Computed values

A freestanding sheet of PH4I (No. 129) (1 layer) was studied in r2SCAN+D3(BJ), where its energy of cleavage equals 0.5 J m⁻².
Within r2SCAN+rVV10, a sheet of HgGaTeI (P3m1) (1 layer) is found to have an energy of cleavage of 0.2 J m⁻².
Within rVV10, a freestanding sheet of Nb2CSSe (No. 156) (1 layer) is found to have an energy of cleavage of 0.5 J m⁻².
A freestanding sheet of MnCoS2 (No. 115) (3 layers) was studied in rev-vdW-DF2, where its energy of cleavage equals 0.4 J m⁻².
A freestanding sheet of ScSb3Se4Te2 (No. 6) (2 layers) was studied in rVV10, where its energy of cleavage equals 0.5 J m⁻².
A freestanding sheet of Hf2ZrTaSe8 (No. 6) (2 layers) was studied in r2SCAN+D3(BJ), where its energy of cleavage equals 0.4 J m⁻².
Within r2SCAN+D3(BJ), a freestanding sheet of VSn2S6 (No. 148) (2 layers) (remark: doubtful: the cells may differ in a second way, such as a distortion that only some of them made, so their differences needn't come from the stated change) is found to have an energy of cleavage of 0.2 J m⁻².
Within r2SCAN+D3(BJ), a freestanding sheet of HfNb2Te6 (No. 12) (2 layers) is found to have an energy of cleavage of 0.2 J m⁻².